DFT results

α-Ga2O3 (R-3c, rhombohedral) was studied in Boltzmann equation in r2SCAN, where its relative coherence contribution to the lattice thermal conductivity at room temperature (BTE, r2SCAN) equals 4.00 %, its ratio of maximum to minimum directional lattice thermal conductivity at room temperature from the Boltzmann transport equation with the r2SCAN functional equals 1.19, its κ_lat along the lowest-conductivity axis (T = 300 K, r²SCAN) equals 14.1 W/(m·K), its average phonon linewidth-to-frequency ratio at room temperature from the Boltzmann transport equation with r2SCAN equals 2.00 % and its mean κ_lat at room temperature obtained by solving the phonon Boltzmann equation with r2SCAN force constants equals 15.04 W/(m·K). Measurements on Ga2O3 (β, C2/m) find a thermal conductivity of 0.2 W/(cm K). hexagonal LuAuO2 (P6_3/mmc, hexagonal) was studied in Boltzmann equation in r2SCAN, where its relative coherence contribution to the lattice thermal conductivity at room temperature (BTE, r2SCAN) equals 1.51 %, its ratio of maximum to minimum directional lattice thermal conductivity at room temperature from the Boltzmann transport equation with the r2SCAN functional equals 1.15, its lattice thermal conductivity along the least conductive direction at room temperature (BTE, r2SCAN) equals 9.07 W/(m·K), its average phonon linewidth-to-frequency ratio at room temperature from the Boltzmann transport equation with r2SCAN equals 2.76 % and its κ_l,avg at room temperature (r²SCAN) equals 10.0 W/(m·K). monoclinic ScNb3O9 (P2_1/m, monoclinic) was studied in Boltzmann equation in r2SCAN, where its relative coherence contribution to the lattice thermal conductivity at room temperature (BTE, r2SCAN) equals 11.61 %, its lattice thermal conductivity anisotropy κ_max/κ_min at room temperature (r2SCAN) equals 1.33, its κ_lat along the lowest-conductivity axis (T = 300 K, r²SCAN) equals 3.30 W/(m·K), its r2SCAN average phonon linewidth-to-frequency ratio at room temperature equals 2.2 % and its mean κ_lat at room temperature obtained by solving the phonon Boltzmann equation with r2SCAN force constants equals 3.81 W/(m·K). tetragonal Ga2SiTe (I-42d, tetragonal) was studied in Boltzmann equation in r2SCAN, where its relative coherence contribution to the lattice thermal conductivity at room temperature (BTE, r2SCAN) equals 1.00 %, its ratio of maximum to minimum directional lattice thermal conductivity at room temperature from the Boltzmann transport equation with the r2SCAN functional equals 1.12, its lattice thermal conductivity along the least conductive direction at room temperature (BTE, r2SCAN) equals 10.89 W/(m·K), its average phonon linewidth-to-frequency ratio at room temperature from the Boltzmann transport equation with r2SCAN equals 0.60 % and its κ_l,avg at room temperature (r²SCAN) equals 11.8 W/(m·K). tetragonal CuCd2GaSe4 (I-42m, tetragonal) was studied in Boltzmann equation in r2SCAN, where its relative coherence contribution to the lattice thermal conductivity at room temperature (BTE, r2SCAN) equals 3.34 %, its ratio of maximum to minimum directional lattice thermal conductivity at room temperature from the Boltzmann transport equation with the r2SCAN functional equals 1.07, its lattice thermal conductivity along the least conductive direction at room temperature (BTE, r2SCAN) equals 3.57 W/(m·K), its average phonon linewidth-to-frequency ratio at room temperature from the Boltzmann transport equation with r2SCAN equals 3.02 %, its mean κ_lat at room temperature obtained by solving the phonon Boltzmann equation with r2SCAN force constants equals 3.73 W/(m·K) and its average lattice thermal conductivity at room temperature for a grain size of 20 nm (r2SCAN) equals 1.07 W/(m·K). Within Boltzmann equation in r2SCAN, rhombohedral HgZnSeS (R3m, rhombohedral) is found to have a relative coherence contribution to the lattice thermal conductivity at room temperature (BTE, r2SCAN) of 4.03 %, a ratio of maximum to minimum directional lattice thermal conductivity at room temperature from the Boltzmann transport equation with the r2SCAN functional of 1.90, a lattice thermal conductivity along the least conductive direction at room temperature (BTE, r2SCAN) of 1.23 W/(m·K), an average phonon linewidth-to-frequency ratio at room temperature from the Boltzmann transport equation with r2SCAN of 4.82 % and a κ_l,avg at room temperature (r²SCAN) of 1.97 W/(m·K). Within Boltzmann equation in r2SCAN, SrCa2Y6O12 (P-6) is found to have a relative coherence contribution to the lattice thermal conductivity at room temperature (BTE, r2SCAN) of 36.65 %, a ratio of maximum to minimum directional lattice thermal conductivity at room temperature from the Boltzmann transport equation with the r2SCAN functional of 2.23, a lattice thermal conductivity along the least conductive direction at room temperature (BTE, r2SCAN) of 1.28 W/(m·K), an average phonon linewidth-to-frequency ratio at room temperature from the Boltzmann transport equation with r2SCAN of 6.17 % and a κ_l,avg at room temperature (r²SCAN) of 1.81 W/(m·K). Within Boltzmann equation in r2SCAN, rhombohedral ZnScGaO4 (R3m, rhombohedral) is found to have a relative coherence contribution to the lattice thermal conductivity at room temperature (BTE, r2SCAN) of 1.84 %, a ratio of maximum to minimum directional lattice thermal conductivity at room temperature from the Boltzmann transport equation with the r2SCAN functional of 1.71, a lattice thermal conductivity along the least conductive direction at room temperature (BTE, r2SCAN) of 9.91 W/(m·K), an average phonon linewidth-to-frequency ratio at room temperature from the Boltzmann transport equation with r2SCAN of 1.94 % and a κ_l,avg at room temperature (r²SCAN) of 14.6 W/(m·K). Within Boltzmann equation in r2SCAN, epsilon-Ag2V4O11 is found to have a relative coherence contribution to the lattice thermal conductivity at room temperature (BTE, r2SCAN) of 32.68 %, a ratio of maximum to minimum directional lattice thermal conductivity at room temperature from the Boltzmann transport equation with the r2SCAN functional of 2.91, a lattice thermal conductivity along the least conductive direction at room temperature (BTE, r2SCAN) of 1.08 W/(m·K), an average phonon linewidth-to-frequency ratio at room temperature from the Boltzmann transport equation with r2SCAN of 6.23 % and a mean κ_lat at room temperature obtained by solving the phonon Boltzmann equation with r2SCAN force constants of 1.89 W/(m·K). monoclinic SmMoO4Cl (C2/m, monoclinic) was studied in Boltzmann equation in r2SCAN, where its relative coherence contribution to the lattice thermal conductivity at room temperature (BTE, r2SCAN) equals 15.89 %, its average phonon linewidth-to-frequency ratio at room temperature from the Boltzmann transport equation with r2SCAN equals 4.41 % and its κ_l,avg at room temperature (r²SCAN) equals 1.92 W/(m·K). tetragonal AgZn2InTe4 (I-42m, tetragonal) was studied in Boltzmann equation in r2SCAN, where its relative coherence contribution to the lattice thermal conductivity at room temperature (BTE, r2SCAN) equals 2.28 %, its ratio of maximum to minimum directional lattice thermal conductivity at room temperature from the Boltzmann transport equation with the r2SCAN functional equals 1.06, its lattice thermal conductivity along the least conductive direction at room temperature (BTE, r2SCAN) equals 3.62 W/(m·K), its average phonon linewidth-to-frequency ratio at room temperature from the Boltzmann transport equation with r2SCAN equals 1.69 % and its κ_l,avg at room temperature (r²SCAN) equals 3.8 W/(m·K). Within Boltzmann equation in r2SCAN, trigonal Cd4Ta2O9 (P-3c1, trigonal) is found to have a relative coherence contribution to the lattice thermal conductivity at room temperature (BTE, r2SCAN) of 13.75 %, a ratio of maximum to minimum directional lattice thermal conductivity at room temperature from the Boltzmann transport equation with the r2SCAN functional of 1.01, a lattice thermal conductivity along the least conductive direction at room temperature (BTE, r2SCAN) of 3.61 W/(m·K), an average phonon linewidth-to-frequency ratio at room temperature from the Boltzmann transport equation with r2SCAN of 3.38 % and a κ_l,avg at room temperature (r²SCAN) of 3.62 W/(m·K).